Simulation summary

K2PbSnS4 (Pmn2_1)
functional: r²SCAN+rVV10
mean Bader charge on potassium atoms: 0.82 e
mean Bader charge on lead atoms: 0.99 e
mean Bader charge on tin atoms: 1.61 e
mean Bader charge on sulfur atoms: -1.06 e